DFT results

When the tin telluride Sn6Te5 in C2/m is calculated with HSE, the calculated electronic band gap is 0.00 eV.
We ran WC on the (11-20) surface of Ga2BP3 in P3m1 (7.3 Å film) and found that its calculated electronic band gap is 0.91 eV.
We ran LDA on the (001) surface of AgCuAu2Sn2 in Immm (6.8 Å film) and found that its calculated electronic band gap is 0.00 eV.
We ran HSE on the (100) surface of lead telluride PbTe2 in I4/mcm (3.4 Å thick film) and found that its calculated electronic band gap is 0.00 eV.
We ran GGA-PBEsol on the (010) surface of cobalt nickel boride CoNiB in Fdd2 (4.6 Å thick film) and found that its calculated electronic band gap is 0.00 eV.
When the (110) surface of TiPt2CuAl2 intermetallic in P2/m (7.5 Å thick film) is calculated with r²SCAN, the calculated electronic band gap is 0.00 eV.
We ran HSEsol on the cotunnite-type MnF2 (010) surface (10.5 Å thick film) (remark: not the ground state; doubtful: the cells may differ in a second way, such as a distortion that only some of them made, so their differences needn't come from the stated change) and found that its calculated electronic band gap is 3.99 eV. Measurements on bulk MnF2 (phase not stated) find a band gap of 9.9 eV (polymorph uncertain).
When Ru3Co3Cu2 intermetallic in Pmm2 is calculated with HSE, the calculated electronic band gap is 0.00 eV.